compound  case  theory  remark  result
a 5-atom Zn cluster on bare MgO(100)  lowest form found, unreacted with the surface  rev-vdW-DF2  the same calculation in r2SCAN+rVV10 missed its lab check; a larger cell may hold a lower, longer shape  binding energy per atom against isolated adatoms (positive if bound) 0.16 eV; energy to detach one atom as an isolated adatom 0.16 eV; energy per atom relative to the bulk metal 0.78 eV; binding energy per atom against free atoms (positive if bound) 0.32 eV; energy to split into adsorbed clusters of 3 and 2 atoms 0.49 eV
cluster of 4 Mg atoms on the bare AlN(10$\bar{1}$0) surface  most stable cluster geometry obtained, surface reaction not included  r2SCAN+rVV10  this method missed its lab check; a much lower form may have been missed; the flat form isn't level  binding energy per atom against isolated adatoms (positive if bound) 0.22 eV; energy to detach one atom as an isolated adatom 0.70 eV; energy per atom relative to the bulk metal 0.06 eV; binding energy per atom against free atoms (positive if bound) 1.75 eV; energy to split into adsorbed clusters of 2 and 2 atoms 0.49 eV
Mn3 cluster on Mo(110)  most stable cluster geometry obtained, surface reaction not included  DFT (PBEsol)  the same calculation in r2SCAN+rVV10 missed its lab check; its magnetic state differs between methods  binding energy per atom against isolated adatoms (positive if bound) 0.29 eV; energy to detach one atom as an isolated adatom 0.50 eV; binding energy per atom against free atoms (positive if bound) 3.99 eV
cluster of 5 Ta atoms on the bare TaC(100) surface  most stable cluster geometry obtained, surface reaction not included  RPBE  the same calculation in r2SCAN+rVV10 missed its lab check; the intact adatom is only metastable  binding energy per atom against isolated adatoms (positive if bound) 1.65 eV; energy to detach one atom as an isolated adatom 1.40 eV
a 6-atom Ta cluster on monolayer WS2  lowest form found, unreacted with the surface  HSE06+D3(BJ)//r2SCAN+rVV10  the same calculation in r2SCAN+rVV10 missed its lab check; the intact adatom is only metastable; rests on an intact structure that is metastable against reacting with the surface  binding energy per atom against isolated adatoms (positive if bound) 3.20 eV
a 2-atom Nb cluster on hydroxylated monoclinic HfO2(-111), with 2.3 terminal OH and 2.3 bridging OH per nm²  lowest form found, unreacted with the surface  r2SCAN+rVV10  this method missed its lab check; rests on an intact structure that is metastable against reacting with the surface  binding energy per atom against isolated adatoms (positive if bound) 0.98 eV; energy to detach one atom as an isolated adatom 1.96 eV; energy per atom relative to the bulk metal 2.99 eV; binding energy per atom against free atoms (positive if bound) 3.77 eV
Ni_2 cluster on the clean wurtzite ZnO(10$\bar{1}$0) surface  most stable cluster geometry obtained, surface reaction not included  rev-vdW-DF2  the same calculation in r2SCAN+rVV10 missed its lab check; the intact adatom is only metastable  binding energy per atom against isolated adatoms (positive if bound) 0.54 eV; energy to detach one atom as an isolated adatom 1.08 eV
a 4-atom Au cluster on bare InP(110)  lowest form found, unreacted with the surface  HSE06+D3(BJ)//r2SCAN+rVV10  the same calculation in r2SCAN+rVV10 missed its lab check; rests on an intact structure that is metastable against reacting with the surface; the flat form isn't level  binding energy per atom against isolated adatoms (positive if bound) 0.61 eV; binding energy per atom against free atoms (positive if bound) 2.97 eV; energy to split into adsorbed clusters of 2 and 2 atoms 0.04 eV
a 3-atom Pt cluster on Si(111), with one H on each top Si atom  lowest form found, including any reaction with the surface  r2SCAN+rVV10  this method missed its lab check; it reacts with the surface, and a lower structure may well be missing  binding energy per atom against isolated adatoms (positive if bound) 0.46 eV; energy per atom relative to the bulk metal 0.73 eV
a 3-atom Nb cluster on bare θ-TaN(0001), ending in Ta  lowest form found, unreacted with the surface  r2SCAN+rVV10  this method missed its lab check; the program warned about an electronic state; the slab's magnetism may be an artefact  binding energy per atom against isolated adatoms (positive if bound) 0.24 eV; energy to detach one atom as an isolated adatom 0.21 eV; energy per atom relative to the bulk metal 0.39 eV; binding energy per atom against free atoms (positive if bound) 6.37 eV
Pd5 cluster on Ir(111)  most stable cluster geometry obtained, surface reaction not included  RPBE  the same calculation in r2SCAN+rVV10 missed its lab check  binding energy per atom against isolated adatoms (positive if bound) 0.16 eV; energy to detach one atom as an isolated adatom 0.28 eV; binding energy per atom against free atoms (positive if bound) 3.10 eV; energy to split into adsorbed clusters of 3 and 2 atoms 0.38 eV
4-atom ruthenium cluster supported on fluorinated α-Al$_2$O$_3$(0001) at a bridging fluorine coverage of 15.3 nm⁻²  most stable cluster geometry obtained, surface reaction not included  HSE06+D3(BJ)//r2SCAN+rVV10  the same calculation in r2SCAN+rVV10 missed its lab check; its magnetic state differs between methods  binding energy per atom against isolated adatoms (positive if bound) 1.86 eV; binding energy per atom against free atoms (positive if bound) 2.16 eV; energy to split into adsorbed clusters of 2 and 2 atoms 3.78 eV
Mn_6/α-cristobalite SiO$_2$(101), F coverage 4.9 per nm²  most stable cluster geometry obtained, surface reaction not included  HSE06+D3(BJ)//r2SCAN+rVV10  the same calculation in r2SCAN+rVV10 missed its lab check; rests on an intact structure that is metastable against reacting with the surface; its magnetic state differs between methods  binding energy per atom against isolated adatoms (positive if bound) 0.65 eV; binding energy per atom against free atoms (positive if bound) 0.96 eV; energy to split into adsorbed clusters of 4 and 2 atoms 1.71 eV
cluster of 3 Mo atoms on W(110) precovered with 0.5 ML of O at threefold sites in a (2×1) pattern  energetically lowest form found, including reactive binding to the surface  r2SCAN+rVV10  this method missed its lab check; it reacts with the surface, and a lower structure may well be missing  binding energy per atom against isolated adatoms (positive if bound) 1.24 eV
a 5-atom Zn cluster on bare GaN(10-10)  lowest form found, unreacted with the surface  DFT (PBEsol)  the same calculation in r2SCAN+rVV10 missed its lab check  binding energy per atom against isolated adatoms (positive if bound) 0.28 eV; energy to detach one atom as an isolated adatom 0.73 eV; energy per atom relative to the bulk metal 0.28 eV; binding energy per atom against free atoms (positive if bound) 1.30 eV; energy to split into adsorbed clusters of 3 and 2 atoms 1.18 eV
cluster of 2 Ti atoms on a MoSe$_2$ monolayer  most stable cluster geometry obtained, surface reaction not included  HSE06+D3(BJ)//r2SCAN+rVV10  the same calculation in r2SCAN+rVV10 missed its lab check  binding energy per atom against isolated adatoms (positive if bound) 0.35 eV; energy to detach one atom as an isolated adatom 0.69 eV; binding energy per atom against free atoms (positive if bound) 2.37 eV